According to r²SCAN+rVV10, ScTlS₂ (P6₃/mmc) has an energy to give off solid S of 1.79 eV per atom and a mass that the first step gives off as S of 5.1 %.